Calculated properties

Within HISS, an O vacancy with 2 N in place of 2 O beside it near the interface of monoclinic HfO2(001) on amorphous SiO2 (0.7 Å inside the m-HfO₂ layer, measured from interface 1) (remark: one site in one model; a metastable level in HSE06; involves a charge at which two N have bonded as N2 or its anion; the defect moves or rebonds away from this site; a nearby site is lower; a lower state of another sort isn't counted; the same calculation in HSE06 missed its lab check) is found to have a transition level above valence band of monoclinic HfO2 (+4/+3) of 2.00 eV.